First-principles data

formula & symmetry & functional & long-wavelength refractive index & electronic dielectric constant & refractive index at 589 nm & long-wavelength birefringence & birefringence at 589 nm & constringence \\
\hline
RbO₃ & P2₁/c, #14 & r2SCAN shifted to the HSE06 gap & 1.58 & 2.50 & 1.62 & 0.281 & 0.335 & 18 \\
KCdAsO4 & R-3 & r2SCAN shifted to the HSE06 gap & 1.67 & 2.78 & 1.69 & 0.002 & 0.002 & 40 \\